First-principles data

Mo_4 on low-temperature (α) cristobalite SiO2(101), 4.9 Cl·nm⁻², unreacted with the surface by HSE06+D3(BJ)//r2SCAN+rVV10 (remark: the same calculation in r2SCAN+rVV10 missed its lab check; a much lower form may have been missed; rests on an intact structure that is metastable against reacting with the surface; the flat form may be barely stable, or a saddle) → energy of the heaped or upright form less the flat-lying form -1.30 eV
Co_2 on single-layer WS2, unreacted with the surface by HSE06+D3(BJ)//r2SCAN+rVV10 (remark: the same calculation in r2SCAN+rVV10 missed its lab check; rests on an intact structure that is metastable against reacting with the surface) → energy of the heaped or upright form less the flat-lying form -0.14 eV
Ag cluster with 4 atoms on θ-TaN(0001), the next N sites being fully occupied by NH, unreacted with the surface by DFT-PBEsol (remark: the same calculation in r2SCAN+rVV10 missed its lab check; a larger cell may hold a lower, longer shape; an idealized termination) → energy of the heaped or upright form less the flat-lying form -0.36 eV
3-atom Mo cluster on β-Si3N4(10-10) with 4.5 NH2 and 4.5 NH per nm², unreacted with the surface by r2SCAN+rVV10 (remark: this method missed its lab check; may include a change of the surface itself; rests on an intact structure that is metastable against reacting with the surface; the flat form isn't level) → energy of the heaped or upright form less the flat-lying form -0.39 eV